Within r2SCAN+rVV10, La5Te3 (P63/mcm, hexagonal) is found to have a net magnetic moment μ of 0.0 Bohr magnetons per atom.

Within r²SCAN, LiCoO2 (lithium cobalt oxide) (Pmma, orthorhombic) is found to have a net magnetic moment μ of 0.0 Bohr magnetons per atom.

Within r2SCANh, AlPSi3 (Cc, monoclinic) is found to have a net magnetic moment μ of 0.0 Bohr magnetons per atom.

As2EuMg (P63/mmc, hexagonal) was studied in r²SCAN, where its net magnetic moment μ equals 0.0 Bohr magnetons per atom.

I6MnNb (R3, rhombohedral) was studied in r2SCAN+U+rVV10 (remark: the magnetic order is undecided), where its net magnetic moment μ equals 0.8 Bohr magnetons per atom.

Within GGA-PBE, HoB2C (Pbam) (remark: 4f moments left out) is found to have a net magnetic moment μ of 0.0 Bohr magnetons per atom.

TaMn4Co10Ge5 (I4/m) was studied in r²SCAN, where its net magnetic moment μ equals 1.1 Bohr magnetons per atom.

Within r²SCAN, WAlB (tungsten aluminum boride) (Cmcm, orthorhombic) is found to have a net magnetic moment μ of 0.0 Bohr magnetons per atom.

Within r2SCAN+rVV10, KSbTe2 (I4/mcm) is found to have a net magnetic moment μ of 0.0 Bohr magnetons per atom.

Within r2SCAN+rVV10, Cl5Cs4Cu (Amm2, orthorhombic) is found to have a net magnetic moment μ of 0.0 Bohr magnetons per atom.

Within r²SCAN, GdIrPb (P-62m, hexagonal) is found to have a net magnetic moment μ of 2.4 Bohr magnetons per atom.

Zn2SiO4 (zinc silicate) (R-3, rhombohedral) was studied in r²SCAN, where its net magnetic moment μ equals 0.0 Bohr magnetons per atom.